With hybrid DFT (HSE06), we obtain for a film with its surfaces parallel to the (10$\bar{1}$0) planes of CuHf$_{6}$Te$_{2}$ (about 13 Å thick (on the ordered crystal's own axes), with Ti for the outermost Hf) (remark: doubtful: the cells may be in different spin or electronic states, so their differences needn't come from the stated change) a DOS within ~0.2 eV of E$_{F}$ of 0.390 states/eV per atom.